Computed values

Crystal & Space group & System & Theory & Remark & Highest optical phonon frequency at Γ [1/cm] \\
\hline
L10 VPt & - & under uniaxial strain of +1% in the [001] direction & MEAM (force field) & without LO-TO splitting & 326 \\
L12 TiAl3 & Pm-3m & - & HSE12s & without LO-TO splitting & 357 \\